1. Ti3TaNb2W3Al3 [Imm2], +1% biaxial strain in the (001) plane: r2SCAN largest Ta–ligand distance in the first coordination shell 2.780 Å, strain component in the direction normal to (001) -1.303 %
2. TaNbAsP [Pmm2], -2% equibiaxial strain in (001): r2SCAN largest Ta–ligand distance in the first coordination shell 2.604 Å, strain component in the direction normal to (001) 1.973 %
3. Ta2V3 [Fmmm]: r2SCAN largest Ta–ligand distance in the first coordination shell 3.348 Å
4. Ba2Ta2O7 [Imma]: r2SCAN largest Ta–ligand distance in the first coordination shell 2.035 Å
5. Li2TaNbO6 [Amm2], -0.5% equibiaxial strain in (001): r2SCAN largest Ta–ligand distance in the first coordination shell 1.972 Å, strain component in the direction normal to (001) 0.647 %
6. Ta2O5 [Cmmm]: PBEsol largest Ta–ligand distance in the first coordination shell 2.196 Å
7. ordered Ta0.5Nb0.5As2 [Cm], -3% uniaxial deformation along [001]: r2SCAN largest Ta–ligand distance in the first coordination shell 3.442 Å, average transverse strain 0.682 %
8. TaPt [Pmma], -2% uniaxial deformation along [001]: r2SCAN largest Ta–ligand distance in the first coordination shell 2.950 Å, average transverse strain 0.573 %
9. TaPd2 [Immm], -1.5% equibiaxial strain in (100): r2SCAN largest Ta–ligand distance in the first coordination shell 2.935 Å, strain component in the direction normal to (100) 2.066 %
10. HfTaNi4Si4 [Cmmm], at 20 GPa: r2SCAN largest Ta–ligand distance in the first coordination shell 2.977 Å, volumetric change -7.934 %
11. Ta6O [C2/m], +2.4% equibiaxial strain in (001): r2SCAN largest Ta–ligand distance in the first coordination shell 2.287 Å, strain component in the direction normal to (001) -2.324 %
12. TaNb3AsBi3 [Pmm2], +1.2% uniaxial strain along [010]: r2SCAN largest Ta–ligand distance in the first coordination shell 2.855 Å, average transverse strain -0.486 %